Simulation summary

LuAG (LuAG), (100) surface by DFT-r2SCAN -> γ$_{surf}$ 2.0 J/m^2
Zn3Al2 (space group R-3m) by linear response in r²SCAN -> λ$_{ep}$ 0.43
Sn$_3$BaO$_4$ (space group P$\bar{6}$2c), temperature: 300, mass of: Ba, mass: 226.0 by Boltzmann equation in r²SCAN, with Ba's mass set to 226 -> r2SCAN Boltzmann-transport lattice thermal conductivity κ$_{lat}$ at room temperature, averaged over x, y and z, with the mass of one element artificially changed 3.25 W/m-K, lattice thermal conductivity along the most conductive direction at room temperature (BTE, r2SCAN, atomic mass of one element changed) 6.27 W/m-K, lattice thermal conductivity along the least conductive direction at room temperature (BTE, r2SCAN, one element's atomic mass modified) 1.73 W/m-K, ratio of maximum to minimum directional lattice thermal conductivity at room temperature from the Boltzmann transport equation with r2SCAN and an altered atomic mass for one element 3.62, orientationally averaged lattice thermal conductivity κ$_l$ at room temperature with monoisotopic elements and mass substitution on one species (Peierls–Boltzmann equation, r2SCAN) 3.28 W/m-K, mean relative phonon linewidth at room temperature (BTE, r2SCAN, one element's mass changed) 2.73 %
V$_2$NbO$_7$ (space group Pa$\bar{3}$) by r²SCAN+DMFT at 600 K (remark: with mostly assumed scattering) -> electronic thermal conductivity κ$_e$ in the paramagnetic state at 600 K from DMFT 3.6 W/m-K
Fe$_5$Mn$_5$Si$_6$ (010) (space group Amm2) by DFT-r2SCAN -> γ$_{surf}$ 2.1 J/m^2
Hf$_2$Sb$_3$Te (210) (space group Pnnm) by r²SCAN+rVV10 -> γ$_{surf}$ 0.9 J/m^2
GaAsO$_4$ (gallium arsenate) (space group P2/c) by DFT-r2SCAN -> heat of formation -1.6 eV per atom [observed: GaAsO4 (P3121): formation enthalpy -240.6 kcal/mol, or -1.739 eV/atom (298 K)]
DyAl$_3$(BO$_3$)$_4$ (dysprosium aluminum borate) (space group R32) by DFT-r2SCAN -> mass per unit volume 4.43 g cm⁻³, energy above the convex hull of competing phases -11 meV per atom